First-principles data

Cd$_{2}$STe in No. 6, Li substituting for Cd (site 4 of 6), substitution level 1/12
functional: r2SCAN
lattice constant a: 7.571 Å
lattice constant b: 4.288 Å
lattice constant c: 10.89 Å
mean distance from the doped site to its 4 nearest neighbours: 2.649 Å
change in volume per atom: -2.217 %

WV2O6 in P42/mnm, (001) surface, 12.9 Å film
functional: HSE06
ionization potential: 4.1 eV